Calculated properties

Within RPBE//rev-vdW-DF2, Ir(hfac)(CO)2* → Ir(hfac)(CO)* + CO* on Ir(111) + 11.2 Al/nm² (1.61 nm² cell, hfac: hexafluoroacetylacetonate) (remark: the surface itself rearranges; the search may have missed a lower arrangement of the layer) is found to have a transition-state level on the energy profile, with the gas-phase reactant as zero of -2.57 eV. Within RPBE//r2SCAN+rVV10, the ligand transfer F* + AlCl(CH3)2 → Cl* + AlF(CH3)2, which hands Cl to a top Ni atom (originally bonded to 5 F) on NiF2(110) (1.20 nm² cell) (remark: not checked against measurements; the ligand ends on another atom) is found to have an E(separated products) − E(most strongly bound state found) of 1.07 eV. A Zn atom (bonded to 4 O; to 5 O without the defect; 3.63 Å from the defect) at interstitial H (charge +1; as a hydroxyl; nearest metals Zn at 2.4 Å, In at 2.6 Å, Zn at 2.8 Å, Ga at 3.2 Å and Ga at 3.4 Å) in amorphous In-Ga-Zn-O (In:Ga:Zn = 3:2:1) was studied in r2SCAN (remark: such values missed their lab check; a learned potential made the glass; the sign means little, as η is near 1), where its ⁶⁷Zn C_Q equals -16.1 MHz and its quadrupolar asymmetry equals 0.91. Within r2SCAN, Pt on Si's site next to interstitial C in diamond cubic Si in Fd-3m (in its lowest form at each charge) is found to have a relaxation volume at charge -1, Fermi level at the top of the valence band of 0.7 Å^3, a relaxation volume in charge state -1 with the Fermi level at the conduction band minimum of 3.5 Å^3, a min. slope of formation energy vs. (001) biaxial tensile strain across orientational variants of the defect, q = -1, E_F = VBM of -141 meV/%, a maximum dE_f/dε over defect orientations for biaxial tensile strain in the (001) plane, q = -1, E_F at the VBM of 265 meV/%, a dE_f/dε for uniaxial stress ∥ [110] (ε > 0 in tension, q = -1, E_F = E_VBM, min. over orientations) of -108 meV/% and a maximum strain derivative of the defect formation energy over orientations, uniaxial tension along [110], charge state -1, Fermi level at the VBM of 138 meV/%.